{"formula": "In-Ga-Zn oxide (amorphous, 1:1:4 metal atomic ratio)", "case": "Zn atom (bonded to 4 O; 3.24 Å from the defect) at an O vacancy holding one H (charge -1; as H on metal; the missing O was bonded to 1 Ga and 3 Zn; nearest metals Ga at 1.7 Å, Zn at 2.0 Å, Zn at 2.5 Å, Zn at 2.6 Å and Zn at 3.3 Å)", "xc": "r²SCAN", "remark": "not checked against measurements; a learned potential made the glass; it may ionize in a larger cell; metals trap two of the electrons, and in HSE06 such forms are almost never as stable as charge +1; includes a lasting rearrangement of the glass; without the cell's charged background, about 0.2 eV higher per unit of positive charge; with the core hole its sign may differ", "initial-state Zn 1s binding-energy shift (relative to its element's mean in the defect-free film) [eV]": 0.01, "initial-state Zn 1s binding-energy shift (relative to the same atom without the defect) [eV]": 0.14}
{"formula": "amorphous InGaZnO4 (cooled at 270 K/ps)", "case": "Zn atom (bonded to 4 O; 3.76 Å from the defect) at interstitial H (charge -1; as H on metal; nearest metals Zn at 1.6 Å, Ga at 2.4 Å, Ga at 2.6 Å, Zn at 3.3 Å and Zn at 3.4 Å)", "xc": "r²SCAN", "remark": "not checked against measurements; a learned potential made the glass; usually not the lowest form at this charge; includes a lasting rearrangement of the glass; without the cell's charged background, about 0.2 eV higher per unit of positive charge; with the core hole its sign may differ", "initial-state Zn 1s binding-energy shift (relative to its element's mean in the defect-free film) [eV]": -0.22, "initial-state Zn 1s binding-energy shift (relative to the same atom without the defect) [eV]": -0.51}
{"formula": "amorphous In-Ga-Zn oxide (In:Ga:Zn = 1:3:6)", "case": "Zn atom (bonded to 4 O; 3.00 Å from the defect) at an O vacancy (charge 0; the missing O was bonded to 1 In and 2 Zn; nearest metals Zn at 1.6 Å, Zn at 1.7 Å, In at 1.9 Å, Zn at 3.0 Å and Zn at 3.0 Å)", "xc": "r²SCAN", "remark": "not checked against measurements; a learned potential made the glass; with the core hole its sign may differ", "initial-state Zn 1s binding-energy shift (relative to its element's mean in the defect-free film) [eV]": 0.07, "initial-state Zn 1s binding-energy shift (relative to the same atom without the defect) [eV]": 0.08}
{"formula": "amorphous In-Ga-Zn oxide (In:Ga:Zn = 1:2:1)", "case": "Zn atom (bonded to 4 O; 3.85 Å from the defect) at an O vacancy (charge 0; the missing O was bonded to 1 In and 2 Ga; nearest metals In at 1.6 Å, Ga at 1.7 Å, Ga at 2.1 Å, Ga at 3.5 Å and Ga at 3.7 Å)", "xc": "r²SCAN", "remark": "not checked against measurements; a learned potential made the glass; with the core hole its sign may differ", "initial-state Zn 1s binding-energy shift (relative to its element's mean in the defect-free film) [eV]": -0.52, "initial-state Zn 1s binding-energy shift (relative to the same atom without the defect) [eV]": -0.27}
{"formula": "amorphous In-Zn oxide (In:Zn = 1:5)", "case": "Zn atom (bonded to 4 O; 3.27 Å from the defect) at an O vacancy (charge +2; the missing O was bonded to 4 Zn; nearest metals Zn at 1.9 Å, Zn at 2.3 Å, Zn at 2.3 Å, Zn at 2.6 Å and Zn at 3.1 Å)", "xc": "r²SCAN", "remark": "not checked against measurements; a learned potential made the glass; without the cell's charged background, about 0.2 eV higher per unit of positive charge; with the core hole its sign may differ", "initial-state Zn 1s binding-energy shift (relative to its element's mean in the defect-free film) [eV]": -0.47, "initial-state Zn 1s binding-energy shift (relative to the same atom without the defect) [eV]": -0.11}
{"formula": "amorphous In-Zn oxide (In:Zn = 1:3)", "case": "Zn atom (bonded to 4 O; 2.99 Å from the defect) at an O vacancy (charge +2; the missing O was bonded to 2 In and 2 Zn; nearest metals Zn at 1.8 Å, Zn at 2.4 Å, In at 2.6 Å, Zn at 2.6 Å and In at 2.7 Å)", "xc": "r²SCAN", "remark": "not checked against measurements; a learned potential made the glass; without the cell's charged background, about 0.2 eV higher per unit of positive charge; with the core hole its sign may differ", "initial-state Zn 1s binding-energy shift (relative to its element's mean in the defect-free film) [eV]": 0.09, "initial-state Zn 1s binding-energy shift (relative to the same atom without the defect) [eV]": -0.06}
{"formula": "In-Ga-Zn oxide (amorphous, 5:1:6 metal atomic ratio)", "case": "Zn atom (bonded to 4 O and 1 H; to 5 O without the defect; 1.77 Å from the defect) at interstitial H (charge -1; as H on metal; nearest metals Zn at 1.7 Å, Zn at 1.8 Å, In at 2.6 Å, In at 2.9 Å and Ga at 3.0 Å)", "xc": "r²SCAN", "remark": "not checked against measurements; a learned potential made the glass; usually not the lowest form at this charge; without the cell's charged background, about 0.2 eV higher per unit of positive charge; with the core hole its sign may differ", "initial-state Zn 1s binding-energy shift (relative to its element's mean in the defect-free film) [eV]": 0.29, "initial-state Zn 1s binding-energy shift (relative to the same atom without the defect) [eV]": 0.24}
{"formula": "In-Ga-Zn oxide (amorphous, 5:1:3 metal atomic ratio)", "case": "Zn atom (bonded to 4 O; 2.47 Å from the defect) at an O vacancy holding two H (charge +2; as one H on metal and a hydroxyl; the missing O was bonded to 3 In and 1 Ga; nearest metals Ga at 1.8 Å, In at 2.3 Å, In at 2.3 Å, In at 2.3 Å and In at 3.5 Å)", "xc": "r²SCAN", "remark": "not checked against measurements; a learned potential made the glass; without the cell's charged background, about 0.2 eV higher per unit of positive charge; with the core hole its sign may differ", "initial-state Zn 1s binding-energy shift (relative to its element's mean in the defect-free film) [eV]": 0.31, "initial-state Zn 1s binding-energy shift (relative to the same atom without the defect) [eV]": 0.29}